Within LAK on r²SCAN geometries, an O atom (bonded to 1 In, 1 Ga and 2 Zn; 2.74 Å from the defect) at an O vacancy (charge +2; the missing O was bonded to 2 In and 2 Ga; nearest metals Ga at 2.2 Å, In at 2.3 Å, Ga at 2.3 Å, In at 2.7 Å and Zn at 3.0 Å) in InGaZnO4 in the amorphous state (remark: such values missed their lab check; a learned potential made the glass; includes a lasting rearrangement of the glass) is found to have a NQCC C_Q for ¹⁷O of -2.91 MHz.
The exchange of a solute Fe atom with a neighboring Mo vacancy in Mo [Im-3m, cubic] (2.73 Å hop along (0.5, 0.5, 0.5) in fractional coordinates) was studied in RPBE (remark: not checked against measurements), where its activation barrier for the jump equals 0.76 eV.